Computed values

formula  case  method  remark  reduction in lattice thermal conductivity at 300 K [%]  1/κ_defective − 1/κ_pristine at 300 K [m K/kW]
corundum-type gallium oxide  substitutional As on the O site (AsO), q = +5, As relaxed off-site to a vacancy–interstitial-like geometry, no electron–phonon scattering, defect density 1e20 cm⁻³, isotropic average  PBEsol (partly with r²SCAN force constants) + T-matrix and Boltzmann transport  the same calculation in r2SCAN missed its lab check on dopants that give free carriers; the defect's scattering is probably a little low  45  53